[r2SCAN] cubic Co (space group Fm-3m), Ti_Co–Ti_Co defect pair, 108-site supercell, 4.29 Å apart, on lattice sites 4.30 Å apart, sharing 2 host neighbours, parallel moments: magnetic moment on the Ti atom = 0.72 μ_B